At the r²SCAN+rVV10 level, Mo3 N4 P1 (Cm) shows a density of 7.38 g/cm³, an energy above competing phases of 211 meV/atom, a cohesive energy of 5.51 eV/atom and a states at Fermi level of 0.36 per eV per atom.
At the r²SCAN level, Mg1 Si3 (P2₁/m) shows a volume of 20.4 Å³ per atom.
According to r²SCAN, As1 Cd1 Cs4 Sb1 (R3m) has a shear modulus of 5 GPa and a Young's modulus of 12 GPa.
At the r²SCAN+DMFT at 600 K with a fixed double counting, paramagnetic level, Co1 Ni5 (P-62m) (double counting: fixed, bands: r2scan, kelvin: 600) shows a paramagnet's gap by DMFT of 0.0 eV, a paramagnet's largest lasting local moment along one axis by DMFT of 1.13 μB and a largest instantaneous local moment along one axis by DMFT of 1.69 μB.
At the r²SCAN+U level, ErNi2ScO5 (Pbam) (remark: 4f moments left out; the magnetic order is undecided) shows a magnetic moment of 0.22 μB per atom.
According to r²SCAN+rVV10, Bi1 I1 O1 (P3m1) has a density of 7.80 g/cm³, an energy above competing phases of 324 meV/atom and a cohesive energy of 3.02 eV/atom. When Bi1 I1 O1 (tetragonal, P4/nmm) is measured, the density is 7.922 g/cm³ (298 K).
At the r²SCAN+DMFT at 600 K with a fixed double counting level, LiMgSc3V2N6 (R3m) (double counting: fixed, bands: r2scan, kelvin: 600) shows a magnetic ions' share of the states at the poorer edge of the gap by DMFT, taken as 0 if there is no gap or a wide band sets it of 0.00 %.
According to r²SCAN, B2 Mo2 N4 Ta1 Zr3 (Amm2) has a bulk modulus of 293 GPa.
At the r²SCAN level, Al1 Cu3 Mn2 (R-3m) shows a density of 6.82 g/cm³, an energy above competing phases of -12 meV/atom, a cohesive energy of 3.82 eV/atom and a states at Fermi level of 0.10 per eV per atom.
At the r²SCAN+rVV10 level, GaSn3Sb (C2/m) shows a volume of 32.3 Å³ per atom.
At the r²SCAN level, As1 Mn1 Tl1 (P4/nmm) shows a largest atomic moment of 3.89 μB, a magnetisation of 0.00 T, a size of the spin polarisation at Fermi level of 0.00 % and a lead of parallel spins over the best other order of -358.9 meV per magnetic atom.
At the r²SCAN level, Cr2 Po1 Te2 (C2/c) shows a density of 7.11 g/cm³, an energy above competing phases of 3 meV/atom and a states at Fermi level of 0.26 per eV per atom.
According to r²SCAN+rVV10, ScIrS3 (P21/c) has a calculated band gap of 0.82 eV.
According to HSE06+D3, Ge1 H6 Mg1 O6 (R-3) has a calculated band gap of 6.88 eV.
At the r²SCAN level, H6 Sr1 Ti2 (P-1) shows a formation energy of -0.54 eV per atom.
According to r²SCAN+rVV10, Au2 Ir1 Se6 W1 (P6₃/mcm) has a formation energy of -0.02 eV per atom.
At the r²SCAN+rVV10 level, Cs2 Te1 (Fm-3m) shows a volume of 58.0 Å³ per atom.
At the r²SCAN+rVV10 level, P3O7 (Cc) shows a bulk modulus of 41 GPa.
At the r²SCAN level, Ca1 O5 Sc2 Sr1 (Pmc2₁) (spin polarisation off) shows a volume of 13.1 Å³ per atom.
According to HSE, AgMn4AsTe3 (Pmm2) has a calculated band gap of 0.76 eV.
At the r²SCAN level, a (1 0 2) slab of tetragonal Heusler Pt₂MnGa shows a surface energy of 1.54 J/m².
According to the learned potential PET-MAD, at its own relaxed structure and not DFT's, Pt3 Ti2 (Immm) has a volume in a learned potential, at its own relaxed structure of 15.43 Å³ per atom, a formation energy in a learned potential, at its own relaxed structures of -0.990 eV per atom and an energy above rivals in a learned potential, at its own relaxed structures of 33 meV per atom.
According to r²SCAN, O6 Ru1 V1 Y1 (P-1) has a volume of 12.6 Å³ per atom.
At the r²SCAN+rVV10 level, Al1 F4 S1 Sm1 (C2/m) (remark: 4f levels left out) shows a calculated least direct gap of 1.37 eV.